Computed values

| compound | symmetry | case | functional | remark | result |
|---|---|---|---|---|---|
| monoclinic Cs2CaMg2S4 | C2/m | - | DFT-PBEsol | - | elastic Debye temperature 256.2 K |
| rhombohedral Ni2Ru3 | R-3m | using the Ni2Cu3 cell parameters | DFT-PBEsol | - | lowest optical phonon at the zone centre (negative if imaginary) 99.25 cm⁻¹ |
| NbCu4 | I4/m | - | TM | - | formation energy 0.12 eV per atom |
| tetragonal LaAgSi | I41md | -2.4% (001) biaxial strain | DFT-PBEsol | - | density of states within about 0.2 eV of the Fermi level 0.762 states/eV per atom; energy relative to the unstrained cell 12.12 meV/atom; mean in-plane stress, positive in tension -3.792 GPa |
| B4P2NSb | P-4m2 | - | rev-vdW-DF2 | - | density of states within about 0.2 eV of the Fermi level 0.081 states/eV per atom |
| tetragonal CsZnTlCl4 | I4mm | - | PET-MAD-S 1.6 (machine-learned potential) | without LO-TO splitting | highest zone-center phonon frequency 251 cm⁻¹ |
| monoclinic Au5Sn | C2 | - | AM05 | - | density of states within about 0.2 eV of the Fermi level 0.279 states/eV per atom |
| tetragonal ordered Cs0.5Na0.5MgAs | P4mm | - | DFT-r2SCAN | - | mean lattice thermal conductivity at 300 K 1.963 W/(m K); lattice thermal conductivity across the c axis at 300 K 2.640 W/(m K); lattice thermal conductivity along the c axis at 300 K 0.608 W/(m K); mean lattice thermal conductivity at 300 K with a single isotope of each element 1.981 W/(m K) |
| orthorhombic CaO3 | Aea2 | +1.5% biaxial strain in (001), no Poisson relaxation | DFT-r2SCAN | - | mean distance to the nearest neighbour 1.685 Å; shortest distance from Ca to its first shell of neighbours 2.394 Å; longest distance from Ca to its first shell of neighbours 3.092 Å |
| triclinic W2Al2S3O5 | P1 | - | DFT-PBEsol | - | density of states within about 0.4 eV of the Fermi level 0.337 states/eV per atom; shear modulus (Hill average) 62.81 GPa; Young's modulus (Hill average) 163.2 GPa; highest zone-centre vibration of the computed cell 837.4 cm⁻¹; energy of mixing from WAlO4 and WAlS4 in the P21/c structure 172.2 meV/atom; Poisson's ratio (Hill average) 0.299 |
| orthorhombic ordered Ba0.25Sr0.5Ca0.25Te | Cmmm | - | PBEsol+D3(BJ)-ATM | doubtful | mean electron effective mass 0.33 electron masses |
| monoclinic Ta5Cr | C2/m | [001] axis strained by +2%, remaining dimensions unchanged | PET-OMat-S (machine-learned potential) | - | lowest optical phonon at the zone centre (negative if imaginary) 85.50 cm⁻¹ |